gaseous MgCl(NiPr2), name: chloro(diisopropylamido)magnesium | binary-encounter-Bethe (BEB) theory on Hartree-Fock orbitals with an ωB97M-V threshold (remark: not checked against measurements) | electron-impact TICS at 8 eV: 0.0964 Å² | electron-impact TICS at 10 eV: 0.549 Å² | electron-impact TICS at 12 eV: 1.07 Å² | electron-impact TICS at 15 eV: 3.24 Å² | electron-impact TICS at 20 eV: 8.50 Å² | electron-impact TICS at 30 eV: 16.1 Å²
gaseous SiMe2(OSiH3), name: dimethyl(siloxo)silicon | binary-encounter-Bethe (BEB) theory on G0W0 levels//ωB97X-D3(BJ) (remark: not checked against measurements) | electron-impact TICS at 8 eV: 0.0368 Å² | electron-impact TICS at 10 eV: 0.338 Å² | electron-impact TICS at 12 eV: 0.726 Å² | electron-impact TICS at 15 eV: 2.25 Å² | electron-impact TICS at 20 eV: 5.98 Å² | electron-impact TICS at 30 eV: 11.1 Å²
gaseous SnMe3(NMe2), name: (dimethylamido)trimethyltin | binary-encounter-Bethe (BEB) theory on G0W0 levels//ωB97X-D3(BJ) (remark: not checked against measurements) | electron-impact TICS at 8 eV: 0.00698 Å² | electron-impact TICS at 10 eV: 0.396 Å² | electron-impact TICS at 12 eV: 1.36 Å² | electron-impact TICS at 15 eV: 3.60 Å² | electron-impact TICS at 20 eV: 9.02 Å² | electron-impact TICS at 30 eV: 16.5 Å²
gaseous Fe(CO)3(NH3), name: amminetricarbonyliron | binary-encounter-Bethe (BEB) theory on G0W0 levels//ωB97X-D3(BJ) (remark: not checked against measurements) | electron-impact TICS at 8 eV: 0.223 Å² | electron-impact TICS at 10 eV: 0.897 Å² | electron-impact TICS at 12 eV: 1.54 Å² | electron-impact TICS at 15 eV: 2.53 Å² | electron-impact TICS at 20 eV: 5.59 Å² | electron-impact TICS at 30 eV: 10.6 Å²
gaseous TiCl(NMe2)2, name: chlorobis(dimethylamido)titanium | binary-encounter-Bethe (BEB) theory on Hartree-Fock orbitals with an ωB97M-V threshold (remark: not checked against measurements) | electron-impact TICS at 8 eV: 0.0967 Å² | electron-impact TICS at 10 eV: 0.362 Å²
gaseous Hf(OH), name: hydroxohafnium | binary-encounter-Bethe (BEB) theory on Hartree-Fock orbitals with an ωB97M-V threshold (remark: not checked against measurements; its ionization threshold is unsure) | electron-impact TICS at 8 eV: 0.994 Å² | electron-impact TICS at 10 eV: 2.42 Å² | electron-impact TICS at 12 eV: 3.54 Å²
gaseous Mn(OAc), name: (acetato)manganese | binary-encounter-Bethe (BEB) theory on G0W0 levels//ωB97X-D3(BJ) (remark: not checked against measurements) | electron-impact TICS at 8 eV: 0.110 Å² | electron-impact TICS at 10 eV: 0.474 Å² | electron-impact TICS at 12 eV: 0.917 Å² | electron-impact TICS at 15 eV: 1.96 Å² | electron-impact TICS at 20 eV: 4.22 Å² | electron-impact TICS at 30 eV: 7.58 Å²
gaseous BMeI, name: iodo(methyl)boron | binary-encounter-Bethe (BEB) theory on G0W0 levels//ωB97X-D3(BJ) (remark: not checked against measurements) | electron-impact TICS at 8 eV: 0.00594 Å² | electron-impact TICS at 10 eV: 0.288 Å² | electron-impact TICS at 12 eV: 1.14 Å² | electron-impact TICS at 15 eV: 2.74 Å² | electron-impact TICS at 20 eV: 5.44 Å² | electron-impact TICS at 30 eV: 8.71 Å²
gaseous W(CO)4(NCMe), name: (acetonitrile)tetracarbonyltungsten | binary-encounter-Bethe (BEB) theory on Hartree-Fock orbitals with an ωB97M-V threshold (remark: not checked against measurements) | electron-impact TICS at 8 eV: 0.0528 Å² | electron-impact TICS at 10 eV: 0.759 Å² | electron-impact TICS at 12 eV: 1.75 Å² | electron-impact TICS at 15 eV: 3.14 Å² | electron-impact TICS at 20 eV: 6.26 Å² | electron-impact TICS at 30 eV: 12.7 Å²
gaseous LuH, name: lutetium monohydride | binary-encounter-Bethe (BEB) theory on G0W0 levels//ωB97X-D3(BJ) (remark: not checked against measurements) | electron-impact TICS at 8 eV: 0.571 Å² | electron-impact TICS at 10 eV: 1.36 Å² | electron-impact TICS at 12 eV: 2.25 Å² | electron-impact TICS at 15 eV: 3.35 Å² | electron-impact TICS at 20 eV: 4.59 Å² | electron-impact TICS at 30 eV: 5.82 Å²
gaseous Ta(OEt)3, name: triethoxotantalum | binary-encounter-Bethe (BEB) theory on G0W0 levels//ωB97X-D3(BJ) (remark: not checked against measurements) | electron-impact TICS at 8 eV: 1.52 Å² | electron-impact TICS at 10 eV: 2.51 Å² | electron-impact TICS at 12 eV: 3.75 Å² | electron-impact TICS at 15 eV: 6.55 Å² | electron-impact TICS at 20 eV: 12.6 Å² | electron-impact TICS at 30 eV: 21.3 Å²
gaseous IrCp(CO)(PH3), name: carbonyl(cyclopentadienyl)(phosphine)iridium | binary-encounter-Bethe (BEB) theory on G0W0 levels//ωB97X-D3(BJ) (remark: not checked against measurements) | electron-impact TICS at 8 eV: 0.365 Å² | electron-impact TICS at 10 eV: 1.63 Å² | electron-impact TICS at 12 eV: 3.41 Å² | electron-impact TICS at 15 eV: 6.48 Å² | electron-impact TICS at 20 eV: 12.4 Å² | electron-impact TICS at 30 eV: 20.7 Å²
gaseous HfEt, name: ethylhafnium | binary-encounter-Bethe (BEB) theory on Hartree-Fock orbitals with an ωB97M-V threshold (remark: not checked against measurements; its ionization threshold is unsure) | electron-impact TICS at 8 eV: 1.13 Å² | electron-impact TICS at 10 eV: 2.54 Å² | electron-impact TICS at 12 eV: 3.87 Å² | electron-impact TICS at 15 eV: 5.59 Å²
gaseous W(C2Me2)(CO)4, name: (2-butyne)tetracarbonyltungsten | binary-encounter-Bethe (BEB) theory on G0W0 levels//ωB97X-D3(BJ) (remark: not checked against measurements) | electron-impact TICS at 8 eV: 0.130 Å² | electron-impact TICS at 10 eV: 1.06 Å² | electron-impact TICS at 12 eV: 2.48 Å² | electron-impact TICS at 15 eV: 4.57 Å² | electron-impact TICS at 20 eV: 10.4 Å² | electron-impact TICS at 30 eV: 19.2 Å²
gaseous InH(OH2), name: aquahydridoindium | binary-encounter-Bethe (BEB) theory on G0W0 levels//ωB97X-D3(BJ) (remark: not checked against measurements) | electron-impact TICS at 8 eV: 0.131 Å² | electron-impact TICS at 10 eV: 0.863 Å² | electron-impact TICS at 12 eV: 1.53 Å² | electron-impact TICS at 15 eV: 2.58 Å² | electron-impact TICS at 20 eV: 4.08 Å² | electron-impact TICS at 30 eV: 6.07 Å²
gaseous TiCp(OMe), name: (cyclopentadienyl)(methoxo)titanium | binary-encounter-Bethe (BEB) theory on G0W0 levels//ωB97X-D3(BJ) (remark: not checked against measurements) | electron-impact TICS at 8 eV: 0.304 Å² | electron-impact TICS at 10 eV: 0.994 Å² | electron-impact TICS at 12 eV: 2.31 Å² | electron-impact TICS at 15 eV: 4.58 Å² | electron-impact TICS at 20 eV: 9.05 Å² | electron-impact TICS at 30 eV: 15.4 Å²